formula, system, theory, remark, ΔBE(In 3d5/2) vs. the substrate peak [eV]
"In2O3(111) (bixbyite, clean surface)", "surface In atom (bonded to 4 O, and to F of the adsorbate; 0.8 Å below the adsorbate-free surface's top heavy atom; one of 2 alike) beside reacted NF3 (split into NO (with O from the slab, on O) and 3 × F (on In)), 0.56 nm⁻² coverage", HSE06 ΔSCF on r2SCAN+rVV10 geometries, "its lab check passed, but had no case like this; other products may be lower", 0.38